tetragonal rubidium uranate (I4/mmm, No. 139); r2SCAN; atomic volume: 19.0 Å^3/atom
orthorhombic KNaSnS3 (Pnma, No. 62); HSE06; theoretical direct gap Eg^dir: 2.04 eV; theoretical band gap with SOC: 2.04 eV
orthorhombic Al2SbO5F (Pnma, No. 62); DD-r2SCANH with spin-orbit coupling; theoretical band gap: 6.33 eV
tetragonal PbCd2Te4 (I-42m, No. 121); r2SCAN+rVV10; atomic volume: 35.3 Å^3/atom